C3 Fe4 Mn1 (space group Cmcm) / DFT-r2SCAN / modulus of rigidity (G) 83 GPa / modulus of elasticity 215 GPa
Ge1 S8 Sb2 Sc2(001) slab (space group C2/m) / r2SCAN+rVV10 / surface energy γ 0.2 J/m2
SrSnNbN3 (space group P21/m) / DFT-r2SCAN / atomic volume 16 Å³ per atom
Cu8Bi (space group Pmma) / DFT-r2SCAN / net magnetic moment μ 0.0 μ_B/atom
Fe8 Pd1 Rh3 (space group I4/mmm) / DFT-r2SCAN / atomic volume 13 Å³ per atom
Al5 N6 (space group Imm2) / DFT-r2SCAN / atomic volume 12 Å³ per atom
Al1 O5 Sb1 Sr2 (space group P4/nmm) / DFT-r2SCAN / net magnetic moment μ 0.0 μ_B/atom
Ba1 In1 N5 Nb2 (space group Cmcm) / DFT-r2SCAN / calculated density 6.95 g cm⁻³ / signed distance to the hull of all other phases (positive above) 142 meV per atom / atomization energy per atom 5.39 eV/atom
NiSc2O4 (space group P-1) / r2SCAN+U (remark: the magnetic order is undecided) / net magnetic moment μ 0.1 μ_B/atom
HfNbC2 (space group R-3m) / DFT-r2SCAN / atomic volume 12 Å³ per atom
Sn2 V2 Zn1 (space group P3m1) / DFT-r2SCAN / atomic volume 19 Å³ per atom
La2 O5 Sn1 (space group Pnma) / r2SCAN+rVV10 / calculated density 6.10 g cm⁻³ / signed distance to the hull of all other phases (positive above) 63 meV per atom / atomization energy per atom 6.36 eV/atom